Si-terminated NiSi₂(111) slab with Ni substituted at one Si site 3.0 Å below the surface / BEEF-vdW on rescaled rev-vdW-DF2 geometries (remark: the same calculation in rev-vdW-DF2 missed its lab check on pure metals) / Ni-for-Si replacement energy (reference states: ferromagnetic solid for Ni, elemental solid for Si) -0.24 eV / segregation energy ΔE_seg referenced to a like site 4.6 Å beneath the surface (negative values favour this site) 0.22 eV
Ni + Br system (two neutral atoms in free space), for the lowest-energy unrestricted determinant found / scalar-relativistic r2SCAN / net number of unpaired spins at a separation of 2 Å 1
InGaZnO4 (R3m) with W on 25% of the In sites (3.1×10²¹ cm⁻³), crystal with Ga and Zn in separate layers, periodic array of neutral dopants, at the undoped r2SCAN lattice, no spin-orbit coupling / HSE06 on r2SCAN geometries (remark: this method missed its lab check; dopant states pin the Fermi level, so the carrier count is an estimate) / EF − E_VBM 3.492 eV / optical band gap widening 0.498 eV
gas-phase dissociation ZnMe(NC4H8)⁻ → Zn(NC4H8) + CH3⁻, ligand: pyrrolidino / ωB97M-V//ωB97X-D3(BJ) (remark: not checked against measurements; the ion is at best metastable) / ΔE_diss(0 K) 2.91 eV
gas-phase reaction BBr3 + NH3 → BBr2(NH2) + HBr / transition-state theory on CCSD(T)//PBE0-D3(BJ) (remark: not checked against measurements; the barrier from the reactants' complex may be much higher) / log10 of the effective first-order rate constant in s⁻¹ for 100 Pa of coreactant at 200 °C 1.7 / log10 of the effective first-order rate constant in s⁻¹ for 100 Pa of coreactant at 300 °C 1.8 / log10 of the effective first-order rate constant in s⁻¹ for 100 Pa of coreactant at 400 °C 1.9
p(2×2)-O/Ir(111) (0.25 ML, fcc hollow), N atom (in C6H19N3Si; bonded to H, 2 C and Si) of reacted SiH(NMe2)3 (rearranged), surface concentration Γ = 0.98 nm⁻² / PBEsol ΔSCF on r2SCAN+rVV10 geometries (remark: not checked against measurements; other products may be lower; the hole is probably overscreened in this small cell) / N 1s XPS chemical shift vs. gas-phase SiH[N(CH3)2]3 (N bonded to 2 C and Si) after adding the surface's pre-adsorption work function 2.67 eV
dissociation of adsorbed BN into adsorbed B and N on Si-terminated tetragonal MoSi₂(112) / harmonic transition-state theory on optB88-vdW//rev-vdW-DF2 (remark: the same calculation in rev-vdW-DF2 missed its lab check on barriers; the surface itself rearranges) / log10 of the forward rate constant in s⁻¹ at 200 °C -0.7 / log10 of the forward rate constant in s⁻¹ at 300 °C 1.7 / log10 of the forward rate constant in s⁻¹ at 400 °C 3.4
alpha-Al₂O₃, pair made of an O interstitial and the H interstitial (Oᵢ–Hᵢ), charge-state-specific ground-state geometry / hybrid DFT (HSE06) (remark: not checked against measurements) / ΔE^f (q = -1, EF = Ev, hydrostatic, ΔV/V0 = -1.5%) 306 meV / ΔE^f (q = -1, EF = Ev, hydrostatic, ΔV/V0 = +1.5%) -304 meV / formation energy at -2% (001) biaxial strain relative to the unstrained crystal, charge state -1, Fermi level at the valence band maximum 454 meV / formation energy at +2% (001) biaxial strain relative to the unstrained crystal, charge state -1, Fermi level at the valence band maximum -696 meV / formation energy at -1% strain under [100] uniaxial stress relative to the unstrained crystal, charge state -1, energetically most favourable orientation, Fermi level at the valence band maximum 34 meV / formation energy at +1% strain under [100] uniaxial stress relative to the unstrained crystal, charge state -1, energetically most favourable orientation, Fermi level at the valence band maximum -215 meV